Simulation summary

1. a free-standing (111) film of 3 cation layers cut from polar orthorhombic (Pca21) Hf0.5Zr0.5O2, polar axis c, Hf and Zr in alternate planes, with 1 × (OH⁻ added on the positive face and H⁺ added on the negative face) per 45 Å² cell: HSE06 on r2SCAN+rVV10 geometries (remark: not checked against measurements; sensitive to the arrangement of H) vacuum level difference between the polar faces (positive minus negative) 0.46 eV, ionisation potential shift relative to the clean slab (measured from the bulk valence band maximum, averaged over the two faces) -0.62 eV
2. gas-phase reaction MnBr → Mn + Br: a collision-limit estimate on ωB97M-V//PBE0-D3(BJ) (remark: not checked against measurements) log10 of the upper-bound first-order rate constant (s⁻¹) in the high-pressure limit at 200 °C -14.6, log10 of the upper-bound first-order rate constant (s⁻¹) in the high-pressure limit at 300 °C -9.6, log10 of the upper-bound first-order rate constant (s⁻¹) in the high-pressure limit at 400 °C -6.1
3. imidazole adsorbed on amorphous SiO2 with 2.1 OSiMe3 and 2.1 OH per nm², not dissociated, surface concentration 0.69E14 cm-2: r2SCAN+rVV10 (remark: not checked against measurements; distant slab atoms move, so it may depend on the cell's size; one small patch, and a learned potential made the glass; the surface is metastable, as it has a lower form) energy of adsorption, negative when adsorption is favorable -0.86 eV
4. vacant O site with 2 neighboring Hf exchanged for 2 La near the boundary between an amorphous HfO2 film and the underlying amorphous InGaZnO4, in the amorphous HfO2, 0.0 Å away from interface 1: HSE (remark: one site in one model; shallow levels aren't counted; includes a wider rearrangement of the stack) equilibrium charge state over the entire bandgap of amorphous InGaZnO4 0.00 e
5. Sb in Pm-3m, r2SCAN structure: r²SCAN (remark: without dispersion, so weakly bound layers or chains may lie too far apart; the lattice has imaginary phonons at 295 K in one or more functionals) ρ₀ × λ, isotropic constant electron mean free path 7.24 ×10⁻¹⁶ Ω m²
6. surface step CH3CH(CH3)O* + N2H4* → CH3CH(CH3)OH* + NH2NH* on the N/Ti-terminated (100) face of TiN: rev-vdW-DF2 (remark: not checked against measurements) Δ_rE for separately adsorbed species 0.61 eV
7. interstitial H near the interface of amorphous Al2O3 on amorphous InGa3Zn2O8, 5.5 Å into the amorphous InGa3Zn2O8 from interface 2, bonded to 1 O at charge +1, bonded to 2 Ga at charge -1: r²SCAN (remark: one site in one model; the same calculation in HSE06 missed its lab check) effective electron correlation energy, U_eff, of the defect in charge state 0 -3.77 eV
8. Ti(CH3)Cl3–TiSi2(131) adsorption system (Strukturbericht C54 substrate, Si/Ti termination, Miller indices in the a < b < c setting): rev-vdW-DF2 (remark: some starts fell apart, so it may be short-lived) longest Ti–Cl bond in the adsorbed species 2.63 Å